DFT results

Within DFT-r2SCAN, Y4Pb2SnSi in Amm2 is found to have an atomic volume of 26.9 Å³/atom. Li2CuAs in F-43m was studied in DFT-r2SCAN, where its atomic volume equals 13.1 Å³/atom.